| Compound | Symmetry | Case | Theory | Remark | Result |
|---|---|---|---|---|---|
| the reaction Si3H8* → SiH3SiHSiH3* + H* on Si-terminated tetragonal MoSi2(112) precovered with 8.1 Cl per nm² | - | 1.24 nm² cell | rev-vdW-DF2 | this method missed its lab check on clean surfaces' barriers; the layer has a lower arrangement that the search missed; the surface itself rearranges; the layer rearranges into a higher form than its reference, and a lower one may exist; may include a further rebuilding of the surface | ETS − E(gas-phase reactant) 1.39 eV; ΔETS relative to the clean surface (gas-phase reference for both) 1.56 eV |
| reaction Zr(CH3O)(MeCp)2(CH3)* → Zr(CH3O)(MeCp)2* + CH3* on Al-terminated D023-ZrAl3(110) | - | - | r2SCAN+rVV10//rev-vdW-DF2 | the same calculation in rev-vdW-DF2 missed its lab check | activation barrier relative to the adsorbed reactant 0.48 eV; ETS − E(gas-phase reactant) -0.94 eV |
| germanium-I | - | Be_Ge, expt. lattice, q = -2, Td | HSE06 | - | mean Be–Ge distance over 4 neighbors of the defect Be atom in a 64-site cell with one k-point 2.241 Å |
| clean (100) surface of MgO | - | surface Mg atom (bonded to 5 O, and to O of the adsorbate; level with the adsorbate-free surface's top heavy atom; one of 3 alike) beside intact adsorbed Mo(CO)6, adsorption density 0.71 nm⁻² | r2SCAN+rVV10 | a bond of the surface opens | shortest Mg–O bond 2.09 Å; longest Mg–O bond length 2.15 Å; distance from surface Mg to the bonded O atom of the adsorbate 2.39 Å |
| one S atom replacing one Si atom 5.3 Å under the Si-terminated (021) face of ZrSi2 | - | axes labelled so that c < a < b | r2SCAN+rVV10 on rescaled rev-vdW-DF2 geometries | the same calculation in rev-vdW-DF2 missed its lab check on pure metals | E_sub (S from H2S(g) − H2(g), Si to Si(s)) -0.02 eV |
| monoclinic Al7 N8 Sc1 | Cm | Cd_Al, atomically ordered alloy, substitution at the 2a Wyckoff site, 4 neighbouring N atoms, average site–N distance 1.91 Å | r2SCAN with HSE06 band edges | such peaks were too low in GaN; this method missed its lab check on levels | PL peak position for radiative electron capture by the 0 charge state 3.68 eV |
| monoclinic ZrO2 | P21/c | Be on Zr's site, charge -1, spin 1/2, about C1 symmetry, nucleus: Zr with 7 O at 2.04 to 2.27 Å, 2.27 Å from the atom with the most spin | r2SCAN on HSE06 geometries | this charge is never the stable one | quadrupole interaction constant eQV_zz/h for zirconium-91 -24.7 MHz; net unpaired spin inside the atomic Voronoi polyhedron -0.006 electrons |
| monoclinic (P21/c) ZrO2 with Mg on 6.25% of the cation sites and Nb on 12.5% of the cation sites | - | stress-free, one quasi-random Zr26Nb4Mg2O64 cell | r2SCAN+rVV10 | - | effective coordination number of O 3.4; mean O bond length 2.123 Å |
| gamma-InSe | R3m | interstitial Fe | DD-RSH-CAM | a lower state may be missing; a charge may not be stable; this method missed its lab check on levels | zero-phonon line (ZPL) for hole capture at q = +1 1.20 eV; reorganisation energy λ for hole capture by a centre of charge +1 0.18 eV; average phonon energy ⟨ħω⟩ for hole trapping at a defect of charge +1 17 meV; lower bound on the Huang–Rhys factor S for hole capture in charge state +1 10.5; ΔEb (classical, nonradiative hole capture, q = +1) 1.47 eV; luminescence peak if a centre of charge +1 captures a hole radiatively 1.02 eV |
| amorphous InGaO_x (In/Ga = 1/5) | - | Ga atom (bonded to 4 O; 3.68 Å from the defect) at an O vacancy (charge 0; the missing O was bonded to 3 Ga; nearest metals Ga at 1.5 Å, Ga at 1.5 Å, Ga at 3.4 Å, Ga at 3.7 Å and Ga at 3.7 Å) | r2SCAN | such values missed their lab check; a learned potential made the glass; includes a lasting rearrangement of the glass | ⁷¹Ga quadrupolar coupling constant C_Q 30.8 MHz; electric-field-gradient (EFG) asymmetry η 0.40 |
| isolated Zr adatom on the bare Si–O–Si-reconstructed α-quartz SiO2(0001) slab | - | - | transition-state theory on r2SCAN+rVV10 | this method missed its lab check on barriers; the search for paths was incomplete; only a scale, as the barrier is under 3 kT | adatom hop rate per path along the easy diffusion direction at 250 °C 1.7e+11 s⁻¹; adatom hop rate per path along the easy diffusion direction at 400 °C 3.4e+11 s⁻¹ |
| the reaction 1/2 [RhCl(CO)2]2(g) + 4/3 SiH3CH3(g) → RhSi(s) + 1/3 SiHCl3(g) + 2 CO(g) + 11/6 H2(g) + 4/3 CH3(g) | - | - | optB88-vdW//rev-vdW-DF2 | this method missed its lab check, putting depositions too far uphill | Gibbs free energy change at 200 °C for gaseous reactants and products each at 1 bar -0.45 eV |
| reaction in which HOCl oxidizes the Si-Si bond of the silicon model cluster Si(SiH3)(OH)2-SiH3 in water | - | microsolvated by 3 additional waters, 1 mol/L etchant, concerted oxidation | r2SCAN-D4/SMD//B3LYP-D4 | this method missed its lab check; the change with temperature is unreliable; only the oxidant's O transfer was searched, and its Cl transfer may be much faster | log10 k (Eyring, per bond, k in s⁻¹, 80 °C, 1 M etchant) 3.2 |
| wurtzite ZnO doped with Na on 4.17% of cation sites and charge-compensated by vacancies on 2.08% of the O sites | - | stress-free, one Zn46Na2O47 SQS, homogeneous ferroelectric reversal along the path through the layered-hexagonal nonpolar reference | LDA | not checked against measurements | energy barrier for polarization reversal 97.5 meV per formula unit; reaction energy of polarization switching, E_final − E_initial, without dopant rearrangement 1.1 meV per formula unit; Ps = ΔP/2 along the c axis 83.9 μC/cm² |
| tetragonal copper dialuminide | I4/mcm | freestanding 0.8-nm-thick (100)-oriented thin film, 8-layer slab, Al-terminated on both sides, outermost Al–Al interlayer spacing 1.09 Å before relaxation, ordered Cl adlayer on the top surface at 3.5 atoms/nm², transport along [010] at 300 K | r2SCAN | not checked against measurements | ballistic conductance per unit width 8.16 G₀/nm; ballistic conductance normalised to cross-sectional area 0.791 ×10¹⁵ S/m²; area-normalized ballistic conductance relative to bulk 0.852; conductivity relative to bulk at the same constant relaxation time 0.707; ballistic conductance relative to the clean film along the same crystal direction 1.06 |
| a P vacancy with added H near the interface of Al2O3 on In-terminated InP(001) | - | 2.0 Å into the InP from interface 1, the upper cation-terminated (001) face of InP against Al2O3 | HSE06 | one site in one model | spin-only total magnetic moment of the supercell, charge state +1 1 Bohr magnetons; distance from the H atom to its nearest bonded neighbor, In, in the +1 charge state 1.862 Å; partial charge of the hydrogen atom from intrinsic atomic orbitals, charge state +1 -0.14 e; largest Hirshfeld-projected spin on any one atom, an In atom, charge state +1 0.33 Bohr magnetons |